Calculated properties

BEEF-vdW gives tetragonal CaAg2Ga4 [No. 139] a near-Fermi-level density of states (DOS, window half-width ≈ 0.2 eV) of 0.452 states/eV per atom.